Simulation summary

Within vdW-DF2, monoclinic Mo1 Se6 V1 W1 (Cm, monoclinic) (remark: doubtful: it includes the strain energy of another functional's geometry) is found to have an alloy formation enthalpy from the Cm parent compounds Mo2VSe6 and W2VSe6 of -11.70 meV/atom.